[LC-ωPBE-D3(BJ)/SMD//B3LYP-D4 with no outer waters] reaction [Ru(H2O)6]³⁺ + C2H2N3⁻ ⇌ [Ru(C2H3N3)(OH)(H2O)4]²⁺ + H2O in aqueous solution, ligand, in any protonation state: 1,2,4-triazole (remark: the same calculation in ωB97M-V/SMD missed its lab check; the method's mean absolute error on like measurements is 8.8 log units): base-10 logarithm of the binding constant K at 25 °C = 30.8
[DD-PBE0 on HSE06 geometries] low quartz (silicon(IV) oxide), Si vacancy defect adjacent to interstitial H (Vac_Si–H_i), charge +1, spin 1, about C1 symmetry, nucleus: Si with 4 O at 1.57 to 1.80 Å, part of the defect, 3.48 Å from the atom with the most spin: integrated spin magnetization in the atom's Voronoi volume = 0.000 electrons